DFT results

* rhombohedral GeBi$_2$Te$_4$ in R$\bar{3}$m: optPBE-vdW minimum optical phonon frequency ω$_{min}$ at the Γ point (imaginary modes negative) 20.12 cm-1
* RbF2 in I4/mmm: SevenNet-l3i5 (machine-learned potential) minimum optical phonon frequency ω$_{min}$ at the Γ point (imaginary modes negative) 114.1 cm-1
* cubic TiMo$_2$Ru intermetallic in F$\bar{4}$3m, at a pressure of 9 GPa: PBEsol minimum optical phonon frequency ω$_{min}$ at the Γ point (imaginary modes negative) 201.9 cm-1
* tetragonal Na$_2$HgSiS$_4$ in I$\bar{4}$2m: AM05 minimum optical phonon frequency ω$_{min}$ at the Γ point (imaginary modes negative) 38.94 cm-1
* trigonal Sr$_3$SSe$_2$ in P$\bar{3}$m1: LDA minimum optical phonon frequency ω$_{min}$ at the Γ point (imaginary modes negative) 84.28 cm-1
* Rb2PbCd2Te4 in C2/m, on the lattice of Rb2PbCd2Se4: PET-MAD-S 1.6 (machine-learned potential) minimum optical phonon frequency ω$_{min}$ at the Γ point (imaginary modes negative) 41.85 cm-1
* triclinic ZrTeSe$_2$S$_2$ in P$\bar{1}$: PET-MAD-S 1.6+D3(BJ) (machine-learned potential) minimum optical phonon frequency ω$_{min}$ at the Γ point (imaginary modes negative) 29.42 cm-1
* rhombohedral CsClF$_6$ in R$\bar{3}$m: LDA minimum optical phonon frequency ω$_{min}$ at the Γ point (imaginary modes negative) 56.63 cm-1
* CrB-type YSi in Cmcm, under uniaxial strain of -4.5% in the [010] direction: CHGNet 0.3.0 (machine-learned potential) minimum optical phonon frequency ω$_{min}$ at the Γ point (imaginary modes negative) 79.66 cm-1
* BaMgB2O5 in No. 5, (100) in-plane biaxial strain of +0.5%: HSE12s minimum optical phonon frequency ω$_{min}$ at the Γ point (imaginary modes negative) 103.1 cm-1
* cubic PdGa$_7$ intermetallic in Fm$\bar{3}$m: PBEsol minimum optical phonon frequency ω$_{min}$ at the Γ point (imaginary modes negative) 14.83 cm-1
* B2 RuAl in Pm-3m, +4.5% shear strain between [001] and [110]: PBEsol minimum optical phonon frequency ω$_{min}$ at the Γ point (imaginary modes negative) 292.2 cm-1
* hexagonal SrHgO$_2$ (strontium mercury oxide) in P6$_3$/mmc: PBEsol minimum optical phonon frequency ω$_{min}$ at the Γ point (imaginary modes negative) 23.07 cm-1, average electronic part of the relative permittivity 3.820, direction-averaged n(0) 1.954, extraordinary minus ordinary refractive index 0.289
* tetragonal BaMgGa$_2$Al intermetallic in I$\bar{4}$m2: PET-MAD-S 1.6 (machine-learned potential) minimum optical phonon frequency ω$_{min}$ at the Γ point (imaginary modes negative) 92.27 cm-1
* rhombohedral BeZn$_4$S$_4$Te in R3m: PBEsol minimum optical phonon frequency ω$_{min}$ at the Γ point (imaginary modes negative) 35.05 cm-1
* trigonal Ge$_3$Si in P$\bar{3}$m1: r2SCAN minimum optical phonon frequency ω$_{min}$ at the Γ point (imaginary modes negative) 58.26 cm-1, average κ$_L$ at 300 K 45.88 W m-1 K-1, phonon thermal conductivity κ$_{ph}$ in the plane normal to c at 300 K 52.33 W m-1 K-1, average lattice thermal conductivity of the isotopically pure crystal at 300 K 51.80 W m-1 K-1
* V2NbFe in P4/mmm: MACE-MPA-0 (machine-learned potential) minimum optical phonon frequency ω$_{min}$ at the Γ point (imaginary modes negative) 126.8 cm-1
* tetragonal In$_2$GaAl$_2$P$_5$ (indium gallium aluminum phosphide) in I$\bar{4}$m2: PBEsol minimum optical phonon frequency ω$_{min}$ at the Γ point (imaginary modes negative) 58.19 cm-1, average electronic part of the relative permittivity 9.807, average κ$_L$ at 300 K 28.17 W m-1 K-1, phonon thermal conductivity κ$_{ph}$ in the plane normal to c at 300 K 33.98 W m-1 K-1, average lattice thermal conductivity of the isotopically pure crystal at 300 K 28.45 W m-1 K-1, direction-averaged n(0) 3.132
* trigonal Mg$_6$Pd$_2$Ga intermetallic in P$\bar{3}$m1: PBEsol minimum optical phonon frequency ω$_{min}$ at the Γ point (imaginary modes negative) 40.15 cm-1
* D022 TaAl$_3$, [100], [001] shear strain component = +1.5%: PET-OMAD-S (machine-learned potential) minimum optical phonon frequency ω$_{min}$ at the Γ point (imaginary modes negative) 169.2 cm-1
* tetragonal Ca$_3$BN$_3$ in P4/mmm: rev-vdW-DF2 minimum optical phonon frequency ω$_{min}$ at the Γ point (imaginary modes negative) 113.1 cm-1
* triclinic I$_8$BrCl$_3$ in P1: r²SCAN+D3(BJ) minimum optical phonon frequency ω$_{min}$ at the Γ point (imaginary modes negative) 12.95 cm-1
* trigonal BeZn$_5$Se$_6$ (beryllium zinc selenide) in P3m1: PBEsol minimum optical phonon frequency ω$_{min}$ at the Γ point (imaginary modes negative) 33.64 cm-1, average electronic part of the relative permittivity 7.016, average κ$_L$ at 300 K 13.78 W m-1 K-1, phonon thermal conductivity κ$_{ph}$ in the plane normal to c at 300 K 15.04 W m-1 K-1, average lattice thermal conductivity of the isotopically pure crystal at 300 K 14.44 W m-1 K-1, direction-averaged n(0) 2.649
* half-Heusler LuPdBi: PET-OMat-S (machine-learned potential) minimum optical phonon frequency ω$_{min}$ at the Γ point (imaginary modes negative) 109.4 cm-1